Relaxed structures from a DFT study of the reaction Nb-O + CH3OH → Nb-OCH3 + H-O of one molecule with one Nb-O bond in amorphous Nb2O5

They can include metastable forms, forms that only their symmetry keeps from distorting, and reference structures, such as a clean host or a free molecule. Many lattices were held, and may come from another functional. Learned potentials proposed many of the starting structures, and made any amorphous part.

A cell of the film with the gas or its products, at a minimum along the reaction's path (1 C, 4 H, 30 Nb and 76 O atoms), relaxed in r2SCAN+rVV10:
111
Lattice="11.51 -0.0138 0.5725 -0.0095 10.7479 0.6406 0.5719 0.6494 11.3502" pbc="T T T"
Nb 3.226 1.782 0.342
O 3.767 3.583 0.416
O 5.569 5.652 0.685
Nb 2.271 6.99 0.702
O 5.223 1.685 0.862
O 10.691 5.534 0.915
Nb 5.744 3.455 0.981
Nb 10.104 7.4 1.125
O 7.95 0.325 1.346
O 9.757 9.383 1.321
O 7.519 3.01 1.444
O 3.94 7.99 1.377
O 0.773 7.344 1.724
O 2.068 1.477 1.777
O 3.142 5.853 1.874
Nb 8.951 1.968 2.195
H 3.023 3.7 2.303
O 6.219 7.694 2.595
Nb 6.63 9.707 2.558
O 5.48 4.48 2.723
Nb 4.84 6.437 2.722
O 0.917 9.661 2.68
O 10.815 1.148 2.934
Nb 0.878 0.582 3.02
O 9.427 3.604 3.031
H 1.569 4.281 3.125
O 10.013 7.498 3.128
C 2.533 3.783 3.257
O 5.424 2.11 3.588
O 5.356 10.384 3.61
H 2.426 2.829 3.754
O 8.125 5.942 3.796
O 8.021 9.143 3.776
O 8.348 1.221 3.873
O 2.823 0.414 4.008
O 3.929 7.618 4.044
O 3.378 4.607 4.098
Nb 11.591 8.174 4.118
O 1.115 6.982 4.494
Nb 4.494 0.641 4.575
O 0.577 1.835 4.629
Nb 5.376 3.712 4.653
Nb 8.992 4.438 4.653
O 5.46 5.833 4.709
Nb 8.343 7.571 4.726
H 2.809 4.637 4.929
O 10.816 4.681 4.912
O 7.26 3.436 4.984
O 0.29 9.78 4.989
O 3.972 2.485 5.383
O 10.014 8.151 5.486
Nb 8.171 1.261 5.745
O 1.548 4.392 5.707
Nb 4.813 7.416 5.684
O 6.764 7.823 5.752
O 9.527 2.851 5.942
O 4.565 9.386 5.896
Nb 11.48 3.231 6.185
O 8.709 5.945 6.242
O 6.548 11.004 6.228
Nb 1.212 6.205 6.354
O 3.242 6.586 6.622
O 4.422 0.652 6.704
O 5.295 3.972 6.698
O 0.438 7.811 6.829
O 9.431 10.756 6.891
Nb 10.811 9.369 7.212
Nb 4.324 2.547 7.421
O 11.023 5.296 7.377
O 7.466 1.992 7.456
Nb 5.574 9.767 7.657
O 5.053 7.86 7.798
O 2.693 3.23 7.874
O 11.642 2.567 7.957
Nb 9.283 5.907 8.05
O 9.509 8.13 8.17
O 1.647 5.936 8.341
O 7.321 9.584 8.316
O 2.382 0.744 8.536
O 8.561 4.261 8.451
O 2.525 8.621 8.537
O 11.75 10.114 8.566
Nb 3.373 6.853 8.759
Nb 1.247 2.315 8.944
O 5.371 2.467 9.041
Nb 7.297 2.902 9.088
O 4.734 5.578 9.06
O 7.731 6.681 9.166
O 4.973 10.128 9.379
Nb 1.567 9.836 9.563
O 10.435 6.214 9.672
Nb 8.354 8.713 9.693
O 11.637 0.814 10.201
O 8.312 1.895 10.166
Nb 6.077 6.48 10.197
O 9.181 10.267 10.236
O 2.485 2.649 10.397
O 11.867 3.867 10.367
O 6.763 4.464 10.417
O 4.37 7.639 10.371
O 6.649 8.396 10.533
Nb 11.92 5.672 10.573
O 2.248 6.482 10.57
O 11.813 8.58 11.028
O 4.241 0.653 11.066
Nb 9.835 0.745 11.054
O 2.734 9.43 11.078
Nb 4.995 9.786 11.251
O 9.143 7.908 11.503
O 10.446 2.359 11.914
O 6.606 10.347 12.094

A cell of the film with the gas or its products, at a minimum along the reaction's path (1 C, 4 H, 30 Nb and 76 O atoms), relaxed in r2SCAN+rVV10:
111
Lattice="11.51 -0.0138 0.5725 -0.0095 10.7479 0.6406 0.5719 0.6494 11.3502" pbc="T T T"
Nb 3.292 1.647 0.276
O 5.377 5.493 0.668
O 10.005 1.504 0.847
Nb 2.309 6.822 0.842
Nb 5.775 3.458 0.971
O 10.543 5.579 1.01
Nb 10.158 7.483 1.087
H 1.655 3.818 1.232
O 3.964 3.087 1.45
O 3.977 7.814 1.405
O 1.951 1.211 1.487
O 7.385 2.637 1.484
O 0.754 7.25 1.749
C 0.87 3.819 1.986
O 8.191 10.614 1.991
H 11.498 3.296 2.187
O 3.103 5.717 2.189
H 0.625 4.828 2.306
Nb 8.89 1.772 2.381
O 6.325 7.566 2.526
Nb 6.681 9.549 2.529
Nb 4.877 6.372 2.723
O 0.961 9.693 2.712
O 5.814 4.554 2.787
O 9.307 3.497 3.014
O 9.951 7.963 2.982
Nb 0.962 0.672 3.1
O 10.835 1.212 3.207
O 1.329 3.075 3.151
H 2.27 3.294 3.295
O 5.416 10.486 3.41
O 5.651 2.122 3.497
O 8.395 5.966 3.728
O 2.975 0.524 3.826
O 8.36 1.053 4.004
O 4.096 7.745 4.024
Nb 11.583 8.29 4.119
O 7.735 9.079 4.125
Nb 4.647 0.697 4.418
O 1.107 7.053 4.481
Nb 5.644 3.714 4.621
Nb 9.138 4.415 4.658
O 4.996 5.645 4.669
O 10.935 4.653 4.84
Nb 8.368 7.498 4.819
O 0.796 1.505 4.995
O 0.279 9.797 4.976
O 7.437 3.382 5.105
O 4.082 2.602 5.159
O 1.708 4.477 5.534
O 10.026 8.093 5.532
Nb 4.797 7.434 5.712
O 6.468 0.601 5.79
O 6.696 7.356 5.798
O 4.804 9.457 5.797
O 9.743 2.776 5.866
Nb 8.308 1.301 6.004
Nb 11.742 3.156 6.039
O 8.725 5.808 6.221
Nb 1.244 6.17 6.244
O 4.154 0.659 6.589
O 5.432 3.971 6.63
O 3.231 6.654 6.683
O 0.668 7.966 6.828
O 9.477 10.703 7.009
Nb 4.366 2.553 7.203
O 11.05 5.537 7.3
Nb 10.975 9.334 7.325
O 7.824 1.918 7.728
Nb 5.468 9.918 7.661
O 2.754 3.197 7.775
O 4.953 8.017 7.789
O 11.85 2.968 7.88
Nb 9.21 5.818 8.087
O 7.25 9.584 8.238
O 9.622 8.135 8.277
O 1.604 6.004 8.381
O 8.47 4.217 8.49
O 5.462 2.208 8.692
O 2.506 8.686 8.708
Nb 3.299 6.939 8.767
O 11.731 10.132 8.802
Nb 1.314 2.612 8.972
O 4.755 5.655 9.016
O 7.682 6.743 9.018
O 1.919 0.799 9.202
Nb 7.198 2.856 9.345
O 4.884 10.183 9.415
Nb 8.325 8.801 9.604
O 10.301 5.919 9.725
O 11.08 1.645 9.757
Nb 1.381 9.713 9.844
O 0.576 3.99 10.083
Nb 6.07 6.491 10.126
O 9.027 10.342 10.24
O 2.892 3.004 10.278
O 8.38 1.977 10.368
O 6.875 4.629 10.401
O 4.365 7.659 10.401
O 6.647 8.363 10.53
Nb 11.875 5.838 10.655
O 2.356 6.33 10.707
O 11.891 7.981 10.769
Nb 9.96 0.864 10.931
O 5.909 2.569 11.156
O 2.653 9.268 11.239
Nb 4.966 9.648 11.248
O 9.173 8.115 11.542
O 4.19 11.238 11.821
O 11.228 10.066 11.862
O 6.541 10.273 12.099

A cell of the film with the gas or its products, at a minimum along the reaction's path (1 C, 4 H, 30 Nb and 76 O atoms), relaxed in r2SCAN+rVV10:
111
Lattice="11.51 -0.0138 0.5725 -0.0095 10.7479 0.6406 0.5719 0.6494 11.3502" pbc="T T T"
Nb 3.218 1.764 0.374
O 3.775 3.548 0.406
O 5.54 5.631 0.701
Nb 2.258 6.986 0.651
O 5.217 1.658 0.924
O 10.719 5.507 0.916
Nb 5.778 3.413 0.978
Nb 10.126 7.377 1.119
O 7.96 0.253 1.346
O 9.799 9.342 1.312
O 7.554 2.935 1.369
O 3.935 7.939 1.358
O 0.79 7.339 1.718
O 2.084 1.489 1.839
O 3.111 5.813 1.814
Nb 8.95 1.904 2.196
H 2.901 3.676 2.363
Nb 6.587 9.631 2.614
O 5.676 4.453 2.714
Nb 4.809 6.254 2.679
O 0.917 9.659 2.67
O 6.084 7.684 2.765
O 10.806 1.127 2.944
Nb 0.877 0.589 3.048
O 9.384 3.556 3.026
O 10.037 7.484 3.125
H 1.657 4.535 3.274
C 2.572 3.945 3.359
O 5.343 10.397 3.639
O 5.362 2.119 3.659
O 8.143 5.949 3.758
O 8.044 9.114 3.781
O 8.307 1.185 3.87
O 2.805 0.362 4.042
H 2.401 3.057 3.956
O 3.593 4.724 4.002
H 2.807 7.36 4.141
O 3.785 7.517 4.06
Nb 11.611 8.175 4.097
O 1.234 7.006 4.457
Nb 4.469 0.647 4.607
O 0.573 1.82 4.634
Nb 8.907 4.4 4.631
Nb 5.245 3.743 4.705
O 5.511 5.881 4.749
Nb 8.377 7.543 4.724
O 10.761 4.629 4.941
O 7.217 3.484 4.979
O 0.29 9.757 4.975
O 3.857 2.483 5.426
O 10.055 8.084 5.473
Nb 8.199 1.184 5.75
O 1.508 4.343 5.716
Nb 4.917 7.413 5.762
O 6.815 7.87 5.807
O 9.483 2.777 5.925
O 4.567 9.331 5.883
Nb 11.427 3.205 6.189
O 8.668 5.931 6.229
O 6.532 10.957 6.23
Nb 1.295 6.103 6.318
O 3.271 6.581 6.631
O 4.424 0.626 6.708
O 5.285 3.924 6.729
O 0.453 7.742 6.78
O 9.439 10.667 6.859
Nb 10.854 9.266 7.212
Nb 4.262 2.518 7.442
O 11.011 5.287 7.379
O 7.48 1.91 7.462
Nb 5.606 9.758 7.657
O 5.11 7.802 7.783
O 2.664 3.24 7.939
O 11.613 2.548 7.974
Nb 9.289 5.861 8.024
O 9.505 8.077 8.162
O 1.643 5.904 8.316
O 7.335 9.559 8.328
O 8.546 4.219 8.425
O 2.389 0.736 8.508
O 2.554 8.604 8.528
O 11.767 10.06 8.563
Nb 3.367 6.824 8.748
Nb 1.206 2.284 8.969
O 5.361 2.43 9.031
O 4.738 5.55 9.042
Nb 7.289 2.855 9.061
O 7.721 6.64 9.166
O 4.999 10.097 9.38
Nb 1.573 9.831 9.537
O 10.408 6.182 9.686
Nb 8.363 8.659 9.701
O 11.64 0.758 10.186
O 8.289 1.857 10.164
Nb 6.074 6.437 10.189
O 9.184 10.219 10.239
O 4.377 7.608 10.345
O 2.448 2.56 10.449
O 11.863 3.848 10.38
O 6.757 4.439 10.416
O 2.252 6.457 10.534
O 6.657 8.356 10.538
Nb 11.907 5.656 10.56
O 11.846 8.534 11.018
O 4.275 0.632 11.094
Nb 9.802 0.699 11.072
O 2.754 9.424 11.063
Nb 5.003 9.763 11.263
O 9.154 7.872 11.514
O 10.46 2.291 11.908
O 6.619 10.275 12.138

A cell of the film after the reaction (1 C, 4 H, 30 Nb and 76 O atoms), relaxed in r2SCAN+rVV10:
111
Lattice="11.51 -0.0138 0.5725 -0.0095 10.7479 0.6406 0.5719 0.6494 11.3502" pbc="T T T"
Nb 3.211 1.73 0.385
O 3.788 3.515 0.442
O 9.931 1.585 0.6
Nb 2.306 6.915 0.601
O 5.566 5.608 0.691
O 5.227 1.613 0.89
O 10.685 5.395 0.876
Nb 5.784 3.368 0.975
Nb 10.079 7.273 1.059
O 7.986 0.209 1.33
O 9.795 9.246 1.304
O 7.562 2.88 1.384
O 3.946 7.928 1.381
O 0.755 7.19 1.643
O 2.068 1.403 1.825
O 3.162 5.785 1.778
Nb 8.962 1.862 2.202
H 2.896 3.677 2.346
Nb 4.865 6.262 2.644
O 6.18 7.652 2.619
Nb 6.629 9.596 2.568
O 5.723 4.454 2.698
O 10.799 1.01 2.988
O 9.417 3.526 3.022
O 0.914 9.486 3.008
O 9.975 7.289 3.062
Nb 0.876 0.603 3.151
C 2.593 3.95 3.348
H 1.672 4.535 3.286
Nb 0.148 7.868 3.391
O 5.4 2.117 3.602
O 5.371 10.316 3.618
H 3.652 8.497 3.742
O 8.071 5.923 3.808
O 8.071 9.08 3.77
O 8.307 1.158 3.873
O 2.893 0.354 4.005
H 2.438 3.068 3.954
O 3.62 4.736 3.966
O 3.912 7.609 4.043
O 0.653 2.015 4.511
O 1.236 6.809 4.456
Nb 4.542 0.661 4.59
Nb 8.927 4.384 4.606
Nb 5.273 3.755 4.66
O 5.487 5.91 4.697
Nb 8.458 7.529 4.705
O 10.774 4.662 4.921
O 7.23 3.495 4.974
O 10.214 8.186 5.333
O 3.925 2.488 5.393
O 0.421 10.179 5.38
O 1.574 4.312 5.738
Nb 8.221 1.156 5.76
Nb 4.978 7.413 5.786
O 6.86 7.838 5.777
O 9.512 2.761 5.895
O 4.582 9.321 5.904
Nb 11.437 3.265 6.204
O 8.799 6.004 6.2
O 6.528 10.957 6.219
Nb 1.366 6.079 6.296
O 3.313 6.563 6.64
O 4.44 0.655 6.707
O 5.29 3.993 6.688
O 0.424 7.681 6.731
O 9.396 10.61 6.89
Nb 10.922 9.282 7.193
O 7.512 1.916 7.448
Nb 4.338 2.557 7.421
O 11.054 5.175 7.387
Nb 5.586 9.776 7.672
O 5.147 7.801 7.804
O 11.672 2.446 7.93
O 2.711 3.193 7.934
Nb 9.372 5.888 8.012
O 9.447 8.036 8.121
O 1.678 5.872 8.312
O 7.314 9.601 8.336
O 8.556 4.25 8.385
O 2.382 0.663 8.507
O 2.566 8.557 8.55
Nb 3.389 6.783 8.743
O 11.685 9.919 8.733
Nb 1.246 2.225 8.941
O 5.43 2.439 9.002
O 4.771 5.524 9.044
Nb 7.368 2.865 9.057
O 7.74 6.607 9.177
O 4.945 10.086 9.385
O 10.476 6.202 9.649
Nb 1.561 9.767 9.553
Nb 8.357 8.644 9.653
O 8.398 1.869 10.14
O 11.67 0.721 10.234
Nb 6.109 6.415 10.181
O 11.841 3.786 10.31
O 9.186 10.183 10.254
O 2.467 2.558 10.435
O 6.791 4.406 10.429
O 4.372 7.576 10.362
Nb 11.937 5.587 10.539
O 2.288 6.348 10.539
O 6.642 8.341 10.506
O 11.871 8.422 11.041
Nb 9.85 0.642 11.075
O 2.744 9.372 11.114
Nb 5.004 9.745 11.261
O 9.117 7.804 11.449
O 4.245 11.352 11.73
O 6.619 10.291 12.096

A cell of the film after the gas was taken out (30 Nb and 75 O atoms), relaxed in r2SCAN+rVV10:
105
Lattice="11.51 -0.0138 0.5725 -0.0095 10.7479 0.6406 0.5719 0.6494 11.3502" pbc="T T T"
Nb 3.152 1.866 0.406
O 3.711 3.644 0.514
O 9.862 1.682 0.591
O 5.512 5.645 0.715
O 5.152 1.695 0.818
Nb 2.274 6.881 0.77
O 10.678 5.504 0.879
Nb 5.704 3.451 0.992
Nb 10.085 7.364 1.117
O 7.923 0.284 1.335
O 9.769 9.36 1.326
O 3.91 7.893 1.379
O 7.464 2.983 1.502
O 0.741 7.334 1.687
O 2.021 1.641 1.861
O 3.022 5.805 2.118
Nb 8.922 1.935 2.202
O 6.218 7.67 2.573
Nb 6.609 9.689 2.564
O 5.375 4.444 2.743
Nb 4.82 6.432 2.686
O 0.952 9.672 2.687
Nb 0.881 0.614 3.035
O 10.797 1.111 2.955
O 9.456 3.576 2.996
O 9.988 7.448 3.124
O 5.506 2.098 3.581
O 5.371 10.388 3.633
O 8.082 5.867 3.791
O 7.98 9.101 3.807
O 8.366 1.177 3.881
O 2.867 0.445 3.987
O 3.978 7.748 4.028
Nb 11.594 8.197 4.098
O 1.14 7.042 4.475
Nb 4.518 0.713 4.568
O 0.669 1.875 4.586
Nb 9.084 4.411 4.623
Nb 5.499 3.723 4.656
O 5.12 5.729 4.654
Nb 8.367 7.51 4.684
O 10.878 4.721 4.843
O 7.325 3.392 5.005
O 0.315 9.792 5.005
O 3.992 2.643 5.312
O 10.019 8.174 5.442
O 1.639 4.441 5.518
Nb 4.776 7.495 5.669
O 6.705 7.631 5.659
Nb 8.227 1.239 5.761
O 9.62 2.85 5.883
O 4.587 9.453 5.93
Nb 11.589 3.281 6.136
O 8.797 5.953 6.207
Nb 1.294 6.151 6.288
O 6.567 11.036 6.274
O 3.241 6.641 6.639
O 4.423 0.764 6.691
O 5.428 4.003 6.71
O 0.399 7.733 6.8
O 9.458 10.724 6.907
Nb 10.854 9.312 7.207
Nb 4.372 2.637 7.398
O 11.088 5.21 7.35
O 7.58 1.995 7.478
Nb 5.547 9.834 7.704
O 5.039 7.939 7.823
O 11.753 2.549 7.886
O 2.727 3.264 7.88
Nb 9.36 5.919 8.027
O 9.471 8.114 8.15
O 1.67 5.914 8.326
O 7.294 9.589 8.316
O 8.593 4.3 8.456
O 2.38 0.728 8.595
O 2.507 8.615 8.558
O 11.763 10.071 8.579
Nb 3.369 6.865 8.773
Nb 1.275 2.307 8.919
O 5.414 2.475 9.007
O 4.765 5.602 9.027
Nb 7.338 2.925 9.081
O 7.736 6.666 9.169
O 4.948 10.211 9.435
O 10.487 6.245 9.63
Nb 1.541 9.813 9.599
Nb 8.32 8.691 9.686
O 11.611 0.824 10.182
O 8.33 1.926 10.184
Nb 6.081 6.482 10.198
O 11.813 3.835 10.317
O 9.131 10.252 10.267
O 2.472 2.713 10.402
O 6.749 4.476 10.445
O 4.34 7.621 10.389
Nb 11.938 5.633 10.55
O 6.63 8.384 10.531
O 2.251 6.423 10.591
O 11.776 8.567 11.015
Nb 9.842 0.717 11.051
O 2.688 9.362 11.117
O 4.083 0.65 11.184
Nb 4.858 9.836 11.291
O 9.124 7.883 11.499
O 6.476 10.341 12.133
